H-passivated 4H-SiC(000-1), one H on each outermost C, after 4.1 H per nm² have been taken up, reaction H(g) → H(surface), 0.98 nm² cell
functional: r2SCAN+rVV10
remark: this method missed its lab check on metals; a rebuilt layer, which a real surface needn't reach; on the hexagonally stacked one of this polytype's two terraces
integral reaction energy at this coverage, averaged from zero coverage: -2.00 eV

initially bare Si(111), with adatoms and rest atoms (2×2), after adsorbing 5.2 Br per nm², reaction Br(g) → Br(surface), 1.53 nm² cell
functional: HSE06//r2SCAN+rVV10
remark: r2SCAN+rVV10 missed its lab check on metals; a rebuilt layer, which a real surface needn't reach
integral reaction energy at this coverage, averaged from zero coverage: -3.35 eV

reconstructed (101) surface of α-cristobalite SiO2 with NH2, with 0.6 HCl per nm² adsorbed, reaction HCl(g) → HCl(surface, split or whole), 1.63 nm² cell
functional: rev-vdW-DF2//r2SCAN+rVV10
remark: not checked against measurements; the surface is metastable, as it has a lower form
integral reaction energy at this coverage, averaged from zero coverage: -0.63 eV

InP(110) surface carrying 1.4 adsorbed nitrogen atoms per nm², with no adsorbates beforehand, reaction 1/2 N2(g) → N(surface), 1.47 nm² cell
functional: HSE06//r2SCAN+rVV10
remark: r2SCAN+rVV10 missed its lab check on metals; a rebuilt layer, which a real surface needn't reach; this coverage is unstable against its neighbours, or a lower structure was missed
integral reaction energy at this coverage, averaged from zero coverage: 0.84 eV

initially bare ZrN(100), after adsorbing 7.2 H per nm², reaction 1/2 H2(g) → H(surface), 0.84 nm² cell
functional: RPBE//r2SCAN+rVV10
remark: not checked against measurements; a rebuilt layer, which a real surface needn't reach
integral reaction energy at this coverage, averaged from zero coverage: 0.14 eV
average reaction energy from 4.8 per nm² to this coverage: 0.17 eV